First-principles data

| crystal | symmetry | theory | average volume per atom [Å³/atom] |
|---|---|---|---|
| B4AsSb3 | Amm2 | PBEsol | 17 |